| compound | space group | case | method | remark | valence band maximum below the vacuum level [eV] |
|---|---|---|---|---|---|
| Sn₂S₃Te | - | 2D form | DFT-HSE06 | - | 6.46 |
| Tl3Cd2I7 | Pbam | (010) surface, 14.7 Å film | TASK | - | 6.13 |
| GeSSe | Pmm2, orthorhombic | 2D form, number of layers: 3 | HSE06+D3 | doubtful | 4.45 |
| antimony(III) sulfide | - | V_S× center (site 2 of 3) in a sheet, calculated in a cell of 30 atoms | DFT-PBEsol | - | 4.76 |
| BiHgAs | - | thin (11-20)-oriented layer, thickness of about 8 Å, with substitution of the outermost Hg by Cd | DFT-r2SCAN | - | 4.17 |
| LaO2 | Immm | (100) surface, 11.1 Å film | SG4 | - | 3.37 |
| SrO₄Cl₂ | - | 2D form | MS0 | - | 5.19 |
| wurtzite-derived Mg2SbN3 | Cmc21 | (110) surface, 5.1 Å film | DFT-HSE06 | - | 5.83 |
| Al₃In₂P₂As₃(100) surface | C2, monoclinic | thickness t = 4.5 Å | TM | - | 4.76 |
| Zn₃CdS₃Se(010) surface | Cm, monoclinic | thickness t = 5.9 Å | DFT-r2SCAN | - | 6.33 |
| HfTe₄(110) surface | P4/mcc, tetragonal | thickness t = 9.2 Å | DFT-HSE06 | - | 5.21 |
| ZnVSrF₆(11-20) surface | P312, trigonal | thickness t = 5.4 Å | vdW-DF-cx | - | 3.09 |